DFT results

compound, space group, method, enthalpy of formation [eV/atom]
Al3 Pd1 Y2, P63/mmc, r2SCAN meta-GGA, -0.73
Mn3 Pt12 Ru1, P4/mmm, r2SCAN meta-GGA, -0.38
Ca1 Ga6 Mg6, Immm, r2SCAN meta-GGA, -0.18
Au1 Cu2 Sb1 Se4, I-42m, r2SCAN meta-GGA, -0.14
Mo2 Nb2 Ta1, Cmcm, r2SCAN meta-GGA, -0.13
Pd3Au3Al2, P-62m, r2SCAN meta-GGA, -0.51
Yb(CO3)(OH), P212121, r2SCAN meta-GGA, -2.15
Ag3 Ru1 Y4, P4/mmm, r2SCAN meta-GGA, -0.34
Sc2Zn6Sn3, P-62m, r2SCAN meta-GGA, -0.15
Ce2 Na3 Pa1 Se6, C2/m, r2SCAN+rVV10, -1.78
In1 Mo2 Na1 O8, P-1, r2SCAN meta-GGA, -2.11
P1 Pt1 Sb1, P213, r2SCAN meta-GGA, -0.58
Ag1 In8 La2, P4/mmm, r2SCAN meta-GGA, -0.45
CsCmW2O8, C2/c, r2SCAN meta-GGA, -2.70
Br6 In1 K1 Mg1, P-31c, r2SCAN+rVV10, -1.45
Ca2 Ir1 Pt1 Zn1, Imm2, r2SCAN meta-GGA, -0.72
Ir1 Rh2 Zr3, Cmmm, r2SCAN meta-GGA, -0.83
Pd6 Sn1 Ti3, P-1, r2SCAN meta-GGA, -0.57
Ga2 S1 Se1 Te1, Cc, r2SCAN+rVV10, -0.61
Ni12 Si3 Ta1, P4/mmm, r2SCAN meta-GGA, -0.40
Ga2 Pb1 S4, Fddd, r2SCAN meta-GGA, -0.82
TiSiS, P4/nmm, r2SCAN meta-GGA, -1.07
As1 Na1 Np1 O6, P-1, r2SCAN+U, -2.30
La2Ni4GeP3, P4mm, r2SCAN meta-GGA, -0.98